Computed values

PdMgF4 in No. 65, (010)-oriented surface, film 10.0 angstroms in thickness / DFT-HSE06 / work function 6.2 eV
IrTaHf2 in No. 123, (110)-oriented surface, film 4.6 angstroms in thickness / DFT-HSE06 / work function 4.1 eV